crystal & space group & case & theory & remark & ²⁹Si Fermi contact term [MHz] & ²⁹Si anisotropic HFCC A$_{aniso}$ (A∥ = A$_{iso}$ + 2A_aniso) [MHz] \\
\hline
diamond cubic Si & Fd-3m & Ta on Si's site, charge -1, spin 1, about Td symmetry, nucleus: Si with 4 Si at 2.36 Å, 8.05 Å from the atom with the most spin, mean of 24 alike & DD-PBE0 on HSE06 geometries & the isotropic part lacks core polarization & -1.08 & -0.05 \\
4H-SiC & - & pair made of an O substitutional on C and a Si vacancy (O$_{\mathrm{C}}$–V$_{\mathrm{Si}}$), 4H polytype, charge +1, spin 3/2, on the hexagonal site of C and the quasi-cubic site of Si, about Cs symmetry, nucleus: Si with 4 C at 1.84 to 1.89 Å, 1.84 Å from the atom with the most spin, mean of 3 alike & PBEsol on HSE06 geometries & a state with opposed spins is lower; not HSE06's ground state; the isotropic part lacks core polarization & 8.65 & 0.03 \\